Calculated properties

adsorbate-free Pt(111), N atom (in H3N2; bonded to H and N, and to 2 Pt of the surface) of the adsorbed product of the step N2H4 → NHNH2* + H* (N2H4 dissociates at a bond to H), coverage 0.94 × 10¹⁴ cm⁻² by RPBE ΔSCF on r2SCAN+rVV10 geometries (remark: not checked against measurements; the program warned about the relaxation's electronic state; the product may have lower forms) => work-function-corrected N 1s BE shift (adsorbate-free surface Φ added) relative to N bonded to 2 H and N in gas-phase N2H4 -0.84 eV